formula	case	theory	remark	q(E_F = E_VBM), 4H-SiC [e]	q(E_F = E_C), 4H-SiC [e]
near-interface C dangling bond (three C–Si back bonds) in model 3 of polar-face 4H-SiC/SiO2 after F addition	0.9 Å into the 4H-SiC from its (000-1) carbon-face interface with SiO2 (interface 2)	TASK	one site in one model; shallow levels aren't counted; a lower structure may be missing; a nearby site is lower; a lower state of another sort isn't counted; includes a wider rearrangement of the stack	0.00	-2